{"compound": "TaCu5Au4", "space_group": "P4/mmm", "method": "r2SCAN meta-GGA", "interband contribution to ε2 at 3 eV": 11, "interband contribution to ε2 at 5 eV": 6.8}
{"compound": "Ag2SnF6", "space_group": "P42/mnm", "method": "r2SCAN meta-GGA", "avg. Bader charge (Ag) [e]": 0.83, "avg. Bader charge (Sn) [e]": 2.82, "avg. Bader charge (F) [e]": -0.75}
{"compound": "CuAuIn2S4", "space_group": "Fmm2", "method": "r2SCAN meta-GGA", "minimum Cu–S interatomic distance [Å]": 2.26, "minimum Au–S interatomic distance [Å]": 2.32, "minimum In–S interatomic distance [Å]": 2.49}
{"compound": "KCrP2SeS6", "space_group": "C2", "method": "r2SCAN+rVV10", "computed lowest direct bandgap [eV]": 2.15}
{"compound": "CsNa3Hg", "space_group": "P21/m", "method": "r2SCAN meta-GGA", "plasma frequency [eV]": 2.57, "rms electron group velocity at EF [×10⁵ m/s]": 4.72, "product of resistivity and mean free path [×10⁻¹⁶ Ω m²]": 37.2, "ωp,min [eV]": 1.90, "Drude plasma energy (maximum over directions) [eV]": 2.91, "ρλ along the most favorable axis [×10⁻¹⁶ Ω m²]": 28.6}
{"compound": "FrNO2", "space_group": "P3121", "method": "r2SCAN meta-GGA", "zz component of the O electric-field-gradient tensor in its principal axis system [×10²¹ V/m²]": -19.8, "ηQ(O)": 0.52, "magnitude of the O quadrupole coupling constant [MHz]": 12.2, "max. NQR freq. (O) [MHz]": 3.51}
{"compound": "ZrAgB", "space_group": "Cmcm", "method": "r2SCAN meta-GGA", "density of states at the Fermi energy [per eV per atom]": 0.30}
{"compound": "Fr4RbHg3F12", "space_group": "Im-3m", "method": "r2SCAN meta-GGA", "computed VBM–CBM gap [eV]": 0.0}